Task: estimate the r²SCAN+rVV10 with HSE06 band edges result for an Ag-on-As substitution in α-As₂Se₃ (Wyckoff position 4e, coordinated by 3 Se at 2.42 Å on average) (remark: a charge may not be stable).
Answer: zero-phonon line for hole capture in charge state -1 1.02 eV, Franck–Condon relaxation energy on hole trapping by the -1 charge state 0.50 eV and classical barrier for nonradiative hole capture in charge state -1 0.13 eV

Task: estimate the DFT-HSE06 result for interstitial Cu in Al4Sb3As in P-43m (an ordered alloy) (remark: a lower state may be missing; this method missed its lab check on levels).
Answer: zero-phonon line for hole capture in charge state 0 1.26 eV, Franck–Condon relaxation energy on hole trapping by the 0 charge state 0.11 eV, avg. phonon energy (h⁺ capture at q = 0) 22 meV, classical barrier for nonradiative hole capture in charge state 0 3.08 eV, PL band maximum ħω_max for radiative capture of a VBM hole in charge state 0 1.15 eV and emission FWHM at room temperature for hole capture in charge state 0 0.18 eV

Q: What does r²SCAN with HSE06 band edges give for a C-on-Ga substitution in Ga₃AlP₄ in No. 215 (atomically ordered alloy) (remark: a charge may not be stable; this method missed its lab check on levels)?
A: The zero-phonon line for hole capture in charge state 0 is 1.39 eV, the Franck–Condon relaxation energy on hole trapping by the 0 charge state is 0.70 eV, the avg. phonon energy (h⁺ capture at q = 0) is 23 meV, the lower bound on the Huang–Rhys factor S for hole capture in charge state 0 is 30.5, the classical barrier for nonradiative hole capture in charge state 0 is 0.17 eV and the emission FWHM at room temperature for hole capture in charge state 0 is 0.46 eV.

Q: What does DFT-HSE06 give for a Mo-on-Si substitution in zircon (ZrSiO₄)?
A: The ZPL energy for electron capture by the +2 charge state is 3.59 eV, the lattice reorganization energy λ (e⁻ capture, initial q = +2) is 1.19 eV, the mean phonon energy E_ph for capture of an electron by the +2 charge state is 99 meV, the lower bound on the Huang–Rhys factor S for electron capture in charge state +2 is 12.0, the classical electron capture barrier for charge state +2 is 1.21 eV and the PL peak position for radiative electron capture by the +2 charge state is 2.40 eV.

Q: What does r²SCAN+rVV10 with HSE06 band edges give for interstitial Si in BiSbTe3 in P2/m (an ordered alloy) (remark: an unsure finite-size correction; a lower state may be missing; this method missed its lab check on levels)?
A: The ZPL energy for electron capture by the +3 charge state is 0.34 eV.

Q: What does DFT-HSE06 give for a C-on-Ga substitution in GaAlSb₂ in No. 115 (atomically ordered alloy) (remark: this method missed its lab check on levels)?
A: The zero-phonon line for hole capture in charge state 0 is 0.64 eV, the Franck–Condon relaxation energy on hole trapping by the 0 charge state is 0.11 eV, the avg. phonon energy (h⁺ capture at q = 0) is 27 meV, the lower bound on the Huang–Rhys factor S for hole capture in charge state 0 is 4.1, the classical barrier for nonradiative hole capture in charge state 0 is 0.64 eV and the PL band maximum ħω_max for radiative capture of a VBM hole in charge state 0 is 0.53 eV.

Q: What does DD-RSH-CAM give for Cu on In's site in InAl3As4 in P-43m (an ordered alloy) (remark: may be too deep; this method missed its lab check on levels)?
A: The ZPL energy for electron capture by the -1 charge state is 0.79 eV, the lattice reorganization energy λ (e⁻ capture, initial q = -1) is 0.17 eV, the mean phonon energy E_ph for capture of an electron by the -1 charge state is 31 meV, the lower bound on the Huang–Rhys factor S for electron capture in charge state -1 is 5.6, the classical electron capture barrier for charge state -1 is 0.56 eV and the PL peak position for radiative electron capture by the -1 charge state is 0.62 eV.

Task: estimate the DD-RSH-CAM result for a Pb-on-Mg substitution in MgAl₂O₄ spinel in No. 227.
Answer: zero-phonon line for hole capture in charge state 0 4.72 eV, Franck–Condon relaxation energy on hole trapping by the 0 charge state 1.15 eV, avg. phonon energy (h⁺ capture at q = 0) 87 meV, lower bound on the Huang–Rhys factor S for hole capture in charge state 0 13.3, classical barrier for nonradiative hole capture in charge state 0 2.76 eV and PL band maximum ħω_max for radiative capture of a VBM hole in charge state 0 3.57 eV

Q: What does DFT-HSE06 give for Sn on Mg's site in MgZn3Se4 in P-43m (an ordered alloy)?
A: The zero-phonon line for hole capture in charge state +1 is 1.44 eV, the Franck–Condon relaxation energy on hole trapping by the +1 charge state is 0.54 eV, the avg. phonon energy (h⁺ capture at q = +1) is 21 meV, the lower bound on the Huang–Rhys factor S for hole capture in charge state +1 is 25.0, the classical barrier for nonradiative hole capture in charge state +1 is 0.39 eV and the PL band maximum ħω_max for radiative capture of a VBM hole in charge state +1 is 0.91 eV.

Task: estimate the DFT-HSE06 result for an Ir-on-Mg substitution in Mg₃CdTe₄ in No. 215 (atomically ordered alloy).
Answer: zero-phonon line for hole capture in charge state -1 2.02 eV, Franck–Condon relaxation energy on hole trapping by the -1 charge state 0.35 eV, avg. phonon energy (h⁺ capture at q = -1) 15 meV, lower bound on the Huang–Rhys factor S for hole capture in charge state -1 23.2, classical barrier for nonradiative hole capture in charge state -1 1.98 eV and PL band maximum ħω_max for radiative capture of a VBM hole in charge state -1 1.67 eV

Task: estimate the DD-RSH-CAM result for a Ca-on-Al substitution in InAlP₂ in No. 115 (remark: this method missed its lab check on levels).
Answer: ZPL energy for electron capture by the 0 charge state 2.13 eV, lattice reorganization energy λ (e⁻ capture, initial q = 0) 0.26 eV, mean phonon energy E_ph for capture of an electron by the 0 charge state 27 meV, lower bound on the Huang–Rhys factor S for electron capture in charge state 0 9.5, classical electron capture barrier for charge state 0 3.38 eV and PL peak position for radiative electron capture by the 0 charge state 1.87 eV

Q: What does r²SCAN with HSE06 band edges give for a Fe-on-Y substitution in cubic Y₂O₃ (substitutional site 8a, coordination number 6 with O ligands, mean bond length at the site 2.28 Å) (remark: this method missed its lab check on levels)?
A: The zero-phonon line for hole capture in charge state -1 is 3.64 eV, the Franck–Condon relaxation energy on hole trapping by the -1 charge state is 1.19 eV, the avg. phonon energy (h⁺ capture at q = -1) is 51 meV, the lower bound on the Huang–Rhys factor S for hole capture in charge state -1 is 23.3, the classical barrier for nonradiative hole capture in charge state -1 is 1.25 eV and the emission FWHM at room temperature for hole capture in charge state -1 is 0.67 eV.

Q: What does DD-RSH-CAM give for K on Sc's site in cubic Sc2O3 in Ia-3 (on the 8a site with 6 O neighbours at a mean 2.12 Å) (remark: a charge may not be stable)?
A: The ZPL energy for electron capture by the -1 charge state is 5.10 eV, the lattice reorganization energy λ (e⁻ capture, initial q = -1) is 1.43 eV, the mean phonon energy E_ph for capture of an electron by the -1 charge state is 60 meV, the lower bound on the Huang–Rhys factor S for electron capture in charge state -1 is 24.0, the classical electron capture barrier for charge state -1 is 2.35 eV and the PL peak position for radiative electron capture by the -1 charge state is 3.67 eV.

Task: estimate the DD-RSH-CAM result for the Ti interstitial in alpha-SnO in No. 129 (remark: an unsure finite-size correction; a lower state may be missing; this method missed its lab check on levels).
Answer: zero-phonon line for hole capture in charge state +1 0.39 eV

Q: What does DD-RSH-CAM give for a Ce-on-Al substitution in YAG (Y₃Al₅O₁₂) in No. 230 (substitutional site 16a, coordination number 6 with O ligands, mean bond length at the site 1.92 Å) (remark: not checked against measurements)?
A: The zero-phonon line for hole capture in charge state 0 is 5.00 eV, the Franck–Condon relaxation energy on hole trapping by the 0 charge state is 1.37 eV, the avg. phonon energy (h⁺ capture at q = 0) is 79 meV, the lower bound on the Huang–Rhys factor S for hole capture in charge state 0 is 17.3, the classical barrier for nonradiative hole capture in charge state 0 is 2.40 eV and the PL band maximum ħω_max for radiative capture of a VBM hole in charge state 0 is 3.63 eV.

Task: estimate the DFT-HSE06 result for the Al interstitial in molybdite (MoO₃) (remark: a lower state may be missing; this method missed its lab check on levels).
Answer: zero-phonon line for hole capture in charge state +2 2.20 eV, Franck–Condon relaxation energy on hole trapping by the +2 charge state 0.67 eV, avg. phonon energy (h⁺ capture at q = +2) 88 meV, lower bound on the Huang–Rhys factor S for hole capture in charge state +2 7.7, classical barrier for nonradiative hole capture in charge state +2 0.86 eV and PL band maximum ħω_max for radiative capture of a VBM hole in charge state +2 1.52 eV

Task: estimate the DD-RSH-CAM result for a Ge-on-Mg substitution in MgZn₇Se₈ in No. 216 (atomically ordered alloy).
Answer: zero-phonon line for hole capture in charge state +1 1.68 eV, Franck–Condon relaxation energy on hole trapping by the +1 charge state 0.62 eV, avg. phonon energy (h⁺ capture at q = +1) 23 meV, lower bound on the Huang–Rhys factor S for hole capture in charge state +1 27.0, classical barrier for nonradiative hole capture in charge state +1 0.46 eV and PL band maximum ħω_max for radiative capture of a VBM hole in charge state +1 1.06 eV

Task: estimate the DFT-HSE06 result for a Pb-on-Mo substitution in 3R-MoS₂.
Answer: zero-phonon line for hole capture in charge state -2 0.72 eV, Franck–Condon relaxation energy on hole trapping by the -2 charge state 0.04 eV, PL band maximum ħω_max for radiative capture of a VBM hole in charge state -2 0.68 eV and emission FWHM at room temperature for hole capture in charge state -2 0.11 eV

Task: estimate the DD-RSH-CAM result for the Pt interstitial in GaAl₃P₄ in No. 215 (atomically ordered alloy) (remark: a lower state may be missing; this method missed its lab check on levels).
Answer: ZPL energy for electron capture by the +1 charge state 1.90 eV, lattice reorganization energy λ (e⁻ capture, initial q = +1) 0.41 eV, PL peak position for radiative electron capture by the +1 charge state 1.49 eV and PL band width W(300 K) for electron capture by the +1 state 0.36 eV

Task: estimate the DFT-HSE06 result for an Ir-on-Li substitution in trigonal LiNbO₃.
Answer: ZPL energy for electron capture by the +3 charge state 2.87 eV, lattice reorganization energy λ (e⁻ capture, initial q = +3) 0.90 eV, mean phonon energy E_ph for capture of an electron by the +3 charge state 75 meV, lower bound on the Huang–Rhys factor S for electron capture in charge state +3 12.0, classical electron capture barrier for charge state +3 1.07 eV and PL peak position for radiative electron capture by the +3 charge state 1.97 eV

Q: What does DFT-HSE06 give for the Mn interstitial in Zn₄SeS₃ in No. 215 (atomically ordered alloy) (remark: a lower state may be missing; this method missed its lab check on levels)?
A: The zero-phonon line for hole capture in charge state +1 is 2.16 eV, the Franck–Condon relaxation energy on hole trapping by the +1 charge state is 0.97 eV, the avg. phonon energy (h⁺ capture at q = +1) is 24 meV, the lower bound on the Huang–Rhys factor S for hole capture in charge state +1 is 40.8, the classical barrier for nonradiative hole capture in charge state +1 is 0.37 eV and the PL band maximum ħω_max for radiative capture of a VBM hole in charge state +1 is 1.20 eV.

Task: estimate the r²SCAN with HSE06 band edges result for the Ta interstitial in zinc-blende ZnS (remark: a lower state may be missing).
Answer: zero-phonon line for hole capture in charge state +1 2.22 eV, Franck–Condon relaxation energy on hole trapping by the +1 charge state 0.60 eV, avg. phonon energy (h⁺ capture at q = +1) 26 meV, lower bound on the Huang–Rhys factor S for hole capture in charge state +1 23.2, classical barrier for nonradiative hole capture in charge state +1 1.08 eV and emission FWHM at room temperature for hole capture in charge state +1 0.43 eV

Task: estimate the r²SCAN with HSE06 band edges result for W on Ge's site in rutile GeO2 in P42/mnm.
Answer: ZPL energy for electron capture by the +2 charge state 2.14 eV, lattice reorganization energy λ (e⁻ capture, initial q = +2) 0.77 eV, mean phonon energy E_ph for capture of an electron by the +2 charge state 86 meV, lower bound on the Huang–Rhys factor S for electron capture in charge state +2 9.0, classical electron capture barrier for charge state +2 0.61 eV and PL band width W(300 K) for electron capture by the +2 state 0.63 eV

Task: estimate the DD-RSH-CAM result for a Ca-on-Ga substitution in GaAl₇N₈ in No. 8 (atomically ordered alloy) (remark: a lower state may be missing; this method missed its lab check on levels).
Answer: ZPL energy for electron capture by the 0 charge state 4.32 eV, lattice reorganization energy λ (e⁻ capture, initial q = 0) 0.85 eV, mean phonon energy E_ph for capture of an electron by the 0 charge state 74 meV, lower bound on the Huang–Rhys factor S for electron capture in charge state 0 11.5, classical electron capture barrier for charge state 0 3.54 eV and PL peak position for radiative electron capture by the 0 charge state 3.47 eV

Task: estimate the DFT-HSE06 result for a Ni-on-Si substitution in HfSiO₄ in No. 141 (remark: this method missed its lab check on levels).
Answer: ZPL energy for electron capture by the -1 charge state 3.66 eV, lattice reorganization energy λ (e⁻ capture, initial q = -1) 1.00 eV, mean phonon energy E_ph for capture of an electron by the -1 charge state 86 meV, lower bound on the Huang–Rhys factor S for electron capture in charge state -1 11.6, classical electron capture barrier for charge state -1 1.76 eV and PL peak position for radiative electron capture by the -1 charge state 2.66 eV

Q: What does DD-RSH-CAM give for a K-on-In substitution in ZnInGaO₄ in No. 160?
A: The ZPL energy for electron capture by the 0 charge state is 2.34 eV, the lattice reorganization energy λ (e⁻ capture, initial q = 0) is 1.23 eV, the mean phonon energy E_ph for capture of an electron by the 0 charge state is 43 meV, the lower bound on the Huang–Rhys factor S for electron capture in charge state 0 is 28.4, the classical electron capture barrier for charge state 0 is 0.25 eV and the PL peak position for radiative electron capture by the 0 charge state is 1.11 eV.

Q: What does r²SCAN with HSE06 band edges give for the Ar interstitial in bixbyite La₂O₃ (remark: the carriers may be the host's own; a lower state may be missing)?
A: The zero-phonon line for hole capture in charge state -1 is 4.46 eV, the Franck–Condon relaxation energy on hole trapping by the -1 charge state is 0.89 eV, the avg. phonon energy (h⁺ capture at q = -1) is 45 meV, the lower bound on the Huang–Rhys factor S for hole capture in charge state -1 is 19.7, the classical barrier for nonradiative hole capture in charge state -1 is 3.61 eV and the emission FWHM at room temperature for hole capture in charge state -1 is 0.56 eV.

Task: estimate the DFT-HSE06 result for a Pd-on-Cd substitution in hexagonal CdS.
Answer: zero-phonon line for hole capture in charge state -1 1.51 eV, Franck–Condon relaxation energy on hole trapping by the -1 charge state 0.45 eV, avg. phonon energy (h⁺ capture at q = -1) 22 meV, classical barrier for nonradiative hole capture in charge state -1 0.62 eV, PL band maximum ħω_max for radiative capture of a VBM hole in charge state -1 1.06 eV and emission FWHM at room temperature for hole capture in charge state -1 0.37 eV

Task: estimate the DFT-HSE06 result for interstitial Co in rhombohedral Bi2Te3 in R-3m (remark: a lower state may be missing; this method missed its lab check on levels).
Answer: zero-phonon line for hole capture in charge state +1 0.44 eV, Franck–Condon relaxation energy on hole trapping by the +1 charge state 0.17 eV, PL band maximum ħω_max for radiative capture of a VBM hole in charge state +1 0.27 eV and emission FWHM at room temperature for hole capture in charge state +1 0.22 eV

Q: What does DD-RSH-CAM give for interstitial Co in Al2SbAs in P-4m2 (an ordered alloy) (remark: a lower state may be missing; a charge may not be stable; this method missed its lab check on levels)?
A: The ZPL energy for electron capture by the +2 charge state is 1.15 eV, the lattice reorganization energy λ (e⁻ capture, initial q = +2) is 0.15 eV, the mean phonon energy E_ph for capture of an electron by the +2 charge state is 36 meV, the lower bound on the Huang–Rhys factor S for electron capture in charge state +2 is 4.2, the classical electron capture barrier for charge state +2 is 1.60 eV and the PL peak position for radiative electron capture by the +2 charge state is 0.99 eV.

Task: estimate the DD-RSH-CAM result for interstitial Ni in InAl3P4 in P-43m (an ordered alloy) (remark: a lower state may be missing; this method missed its lab check on levels).
Answer: ZPL energy for electron capture by the +2 charge state 1.71 eV, lattice reorganization energy λ (e⁻ capture, initial q = +2) 0.17 eV, mean phonon energy E_ph for capture of an electron by the +2 charge state 38 meV, lower bound on the Huang–Rhys factor S for electron capture in charge state +2 4.5, classical electron capture barrier for charge state +2 3.47 eV and PL peak position for radiative electron capture by the +2 charge state 1.54 eV

Q: What does r²SCAN with HSE06 band edges give for a Se-on-O substitution in HfZrO₄ in No. 2 (ordered alloy, 2i site coordinated by 1 Hf, 2 Zr and 1 O, mean distance 2.20 Å)?
A: The ZPL energy for electron capture by the +2 charge state is 2.92 eV, the lattice reorganization energy λ (e⁻ capture, initial q = +2) is 2.01 eV, the mean phonon energy E_ph for capture of an electron by the +2 charge state is 41 meV, the lower bound on the Huang–Rhys factor S for electron capture in charge state +2 is 48.9, the classical electron capture barrier for charge state +2 is 0.10 eV and the PL band width W(300 K) for electron capture by the +2 state is 0.83 eV.